When the (010) surface of AuSnIrS3 in Cmcm (ending in Au over Sn) is calculated with DFT-r2SCAN, the γ_surf is 0.45 J/m².

We ran r2SCAN with HSE06 band edges on a B vacancy in magnesium orthoborate in Pnnm (remark: further charges may be stable) and found that its spectral width of the emission at room temperature (e⁻ capture, initial q = -1) is 0.64 eV.

When the (100) surface of skutterudite iridium triphosphide in Im-3 (terminated by a half layer of P, with P and Ir beneath) is calculated with DFT-r2SCAN, the outward relaxation of surface P atoms relative to the slab center is -0.60 Å.

When the (10-2) surface of Cu2CoB2O6 in P21/c (ending in O over O and Cu2CoBO2) is calculated with r2SCAN+U, the outward relaxation of surface O atoms relative to the slab center is -0.11 Å.

When interstitial O in alpha-V2O5 in Pmmn is calculated with r2SCAN+rVV10 with HSE06 band edges (remark: further charges may be stable), the transition level ε(0/2-) measured from the VBM is 2.71 eV and the transition level ε(0/2-) measured down from the CBM is 0.55 eV.

We ran r2SCAN with HSE06 band edges on a Sc vacancy in half-Heusler ScPtSb (under the most favorable growth conditions for the defect) (remark: further charges may be stable) and found that its midgap formation energy is 0.22 eV.

We ran r2SCAN+U+rVV10 on Fe2Cl3F in C2/m and found that its single-layer electron affinity is 3.87 eV, its layer thickness z_max − z_min from atomic coordinates is 3.77 Å, its bulk layer spacing d is 6.28 Å and its d_min (interlayer, atom to atom) is 3.49 Å.

When a random alloy of Sc2Ge1.3Si0.7O7 in C2/m is calculated with DFT-r2SCAN, the ΔH_mix is 3.3 meV/atom, the mixing enthalpy interaction parameter is 0.079 eV per shared site, the calculated density is 3.94 g/cm^3 and the relative excess volume V^E/V_Vegard is -0.1 %.

We ran DFT-r2SCAN on the (20-1) surface of Ba2Cu(PO4)2 in C2/m (Ba-terminated, with O beneath, from the bulk band edges) and found that its EA is 2.73 eV.

We ran r2SCAN with HSE06 band edges on a Ba vacancy in barium peroxide in C2/c (atomic chemical potentials pinned by the products of host decomposition) (remark: further charges may be stable) and found that its midgap formation energy is -0.59 eV.

We ran DFT-r2SCAN on the (110) surface of η-carbide Nb3Cr3C (terminated by a half layer of Cr, with Nb2Cr3C beneath) and found that its WF is 3.95 eV.

We ran r2SCAN with HSE06 band edges on O-site N in SbO2F in Cc (4a site at x = 0.24, y = 0.38, z = 0.26, in equilibrium with the competing phases the host would decompose into) and found that its E_form at the VBM (q = +3) is 0.62 eV, its E_form at the VBM (q = +2) is 1.69 eV, its E_form at the VBM (q = 0) is 4.98 eV and its E_form at the VBM (q = -1) is 8.07 eV.